PBEsol on HSE06 geometries gives the (F_i + F_i) complex in wurtzite GaN (charge -1, spin 1/2, about Cs symmetry, nucleus: N with 3 Ga at 1.90 to 1.96 Å, with the most spin) an isotropic ¹⁴N hyperfine coupling a of 24.5 MHz, an axial ¹⁴N hyperfine coupling b (A∥ = a + 2b) of 35.4 MHz, a quadrupole coupling eQVzz/h of ¹⁴N of 3.29 MHz and a net spin on the atom (in its Voronoi cell) of 0.719 electrons.

r2SCAN on HSE06 geometries predicts that the (V_O + V_Si) complex in sinoite (Si2N2O) (charge -3, spin 1/2, about C1 symmetry, nucleus: N with 2 Si at 1.61 to 1.62 Å, 3.77 Å from the atom with the most spin) (remark: in a test radical the isotropic part was over 25% off the all-electron value) has an isotropic ¹⁴N hyperfine coupling a of 4.81 MHz and an axial ¹⁴N hyperfine coupling b (A∥ = a + 2b) of 0.54 MHz.

HSE06 hybrid DFT gives a Ta_i center in beta-Si3N4 (charge 0, spin 1/2, about S6 symmetry, nucleus: N with 3 Si at 1.75 to 1.76 Å and 1 Ta at 2.44 Å, 2.44 Å from the atom with the most spin, mean of 6 alike) an isotropic ¹⁴N hyperfine coupling a of -1.06 MHz, an axial ¹⁴N hyperfine coupling b (A∥ = a + 2b) of 0.19 MHz, a quadrupole coupling eQVzz/h of ¹⁴N of -1.34 MHz, a field-gradient asymmetry η of 0.34, a net spin on the atom (in its Voronoi cell) of 0.011 electrons and a net p spin on the atom (in its PAW sphere) of -0.001 electrons.

r2SCAN on HSE06 geometries gives a C_Al center in wurtzite AlN (P63mc) (charge +2, spin 1/2, about Cs symmetry, nucleus: N with 4 Al at 1.87 to 1.91 Å, 2.89 Å from the atom with the most spin, mean of 2 alike) (remark: in a test radical the isotropic part was over 25% off the all-electron value) an isotropic ¹⁴N hyperfine coupling a of 4.44 MHz and an axial ¹⁴N hyperfine coupling b (A∥ = a + 2b) of 2.58 MHz.

PBEsol on HSE06 geometries gives a vacancy of B in BN (F-43m) (charge -1, spin 1, about Cs symmetry, nucleus: N with 3 B at 1.51 to 1.52 Å, with the most spin, mean of 2 alike) (remark: not a gapped ground state in this method) an isotropic ¹⁴N hyperfine coupling a of 17.4 MHz, an axial ¹⁴N hyperfine coupling b (A∥ = a + 2b) of 12.4 MHz, a quadrupole coupling eQVzz/h of ¹⁴N of 0.88 MHz and a net spin on the atom (in its Voronoi cell) of 0.476 electrons.

r2SCAN on HSE06 geometries predicts that the (N_i + N_i) complex in 4H-SiC (4H polytype, charge +1, spin 1/2, about C1 symmetry, nucleus: N with 1 C at 1.39 Å and 2 Si at 1.67 to 1.73 Å, part of the defect, 2.14 Å from the atom with the most spin) (remark: this charge is never the stable one; in a test radical the isotropic part was over 25% off the all-electron value) has an isotropic ¹⁴N hyperfine coupling a of 9.23 MHz and an axial ¹⁴N hyperfine coupling b (A∥ = a + 2b) of 8.88 MHz.